Simulation summary

SrGaO2Cl (C2/m) was studied in r2SCAN, where its convex hull distance ΔE_hull equals 24 meV/atom, its E_coh per atom equals 4.88 eV/atom and its density equals 4.19 g/cm3.